formula, system, functional, "distance from the Si atom to its nearest neighbour, O (charge +6) [Å]", displacement of the Si atom from the lattice site (charge +6) [Å]
monoclinic Ga₂O₃, "Si on the O site, 4i lattice site, nearest-neighbour shell of 3 Ga atoms, mean separation 1.87 Å", DD-RSH-CAM, 1.73, 2.14